DFT results

With HSE06 on r²SCAN geometries, we obtain for As substituting for Si at the C-core basal-plane 90° Shockley partial in hexagonal silicon carbide (space group P63mc, hexagonal) (4H polytype, Burgers vector 1/3⟨1-100⟩, line along ⟨11-20⟩, glide plane (0001), core structure: glide set, with the single-period reconstruction, one defect per 12.3 Å of line) (remark: the same calculation in r2SCAN missed its lab check in Si; the clean core has a lower form, which was corrected for) a defect–dislocation interaction energy, attraction counted as positive, Fermi energy 0.51 eV above the valence band edge of 0.25 eV and a defect–dislocation interaction energy, attraction counted as positive, Fermi energy 2.61 eV above the valence band edge of 0.77 eV.

Calculations on interstitial Ni at the perfect 60° dislocation in Si (space group Fd-3m) (Burgers vector 1/2⟨110⟩, line along ⟨110⟩, glide plane (111), core structure: glide set, with a 5/7 ring and its core atoms paired along the line, one defect per 15.4 Å of line) with HSE06 on r²SCAN geometries (remark: the same calculation in r2SCAN missed its lab check) yield a defect–dislocation interaction energy, attraction counted as positive, Fermi energy 0.23 eV above the valence band edge of 0.40 eV and a defect–dislocation interaction energy, attraction counted as positive, Fermi energy 0.73 eV above the valence band edge of 0.40 eV.